Computed values

We ran HISS on Ag3Mn3VS8 (space group R-3m, #166) ((0001)-plane biaxial strain: -0.75%) and found that its magnetic moment is 0.87 μB per atom.
When PuGe2 (space group C2/c, #15) (+2.25% strain applied along the [001] axis) is calculated with LDA, the magnetic moment is 0.00 μB per atom.
When CoNi2Li (space group P4/mmm, #123) is calculated with MS1, the magnetic moment is 0.76 μB per atom.
When Ta4IrRhCo2 (space group Amm2, #38) (at the lattice parameters of Zr4IrRhCo2) is calculated with HSE06, the magnetic moment is 0.49 μB per atom.
We ran N12 on Ti5Cr3C2N2 (space group C2, #5) (at the lattice parameters of Ti5Mo3C2N2) and found that its magnetic moment is 0.17 μB per atom.
When V8O15 (space group P-1, #2) (+0.75% strain applied along the [010] axis) is calculated with r²SCAN, the magnetic moment is 0.43 μB per atom.
When MnZn6Ga6 (space group C2/m, #12) is calculated with TPSS, the magnetic moment is 0.20 μB per atom.
When UAu2Si2 (space group P4/nmm, #129) is calculated with BEEF-vdW (remark: not the ground state), the magnetic moment is 0.57 μB per atom.
We ran HISS on GdPdSn (space group P-62m) and found that its magnetic moment is 2.41 μB per atom.
We ran PBEsol on Th2CrSnN2As2 (space group P-4m2, #115) and found that its magnetic moment is 0.38 μB per atom.
When Cs4CrSiBr12 (space group R-3m, #166) is calculated with HSE06, the magnetic moment is 0.11 μB per atom.
We ran r²SCAN on CoRuCu10 (space group Cm, #8) (Imm2 configuration) and found that its magnetic moment is 0.16 μB per atom.
We ran r²SCAN on beta-uranium disilicide (space group P6/mmm, #191) (+3% (10-10) biaxial strain, out-of-plane dimension fixed) (remark: doubtful: the cell isn't fully relaxed) and found that its magnetic moment is 0.76 μB per atom.
We ran MS0 on MnIrPt6 (space group I4/mmm, #139) ((001)-plane biaxial strain: +2.4%) and found that its magnetic moment is 0.00 μB per atom.
When VSn4S10 (space group P-3m1, #164) (at the lattice parameters of VSn4Se10) is calculated with rVV10, the magnetic moment is 0.07 μB per atom.
When iron(II) oxide (space group I4/mmm, #139) (at the lattice parameters of FeN) is calculated with HSE03, the magnetic moment is 0.00 μB per atom.
We ran PBEsol on UCuGa (space group P-62m) and found that its magnetic moment is 0.82 μB per atom.
When FeGa2Al6 (space group P-62m) (spins parallel) is calculated with PBEsol, the magnetic moment is 0.03 μB per atom.
We ran PBEsol on RhCo6Pt (space group P4/mmm, #123) ((100)-plane biaxial strain: -4.5%) and found that its magnetic moment is 1.37 μB per atom.
When Mn2CoS2O4 (space group Cm, #8) (uniaxial [010] strain of +1.6%, laterally clamped) is calculated with rVV10, the magnetic moment is 0.56 μB per atom.
We ran HSE06 on Ti2Nb2CrN5 (space group R-3m, #166) (R-3m site ordering, fraction of unlike pairs = 43%) and found that its magnetic moment is 0.23 μB per atom.
When MgFe2O3 (space group C2/m, #12) is calculated with r²SCAN, the magnetic moment is 1.33 μB per atom.
We ran r²SCAN on FeCu2Zn (space group P4/mmm, #123) (remark: doubtful: the run may have ended in a false, metastable or unconverged electronic or spin state) and found that its magnetic moment is 0.00 μB per atom.
We ran PBEsol on CoCuAuNi2 (space group P4mm, #99) ((001)-plane biaxial strain: +1.6%) and found that its magnetic moment is 0.51 μB per atom.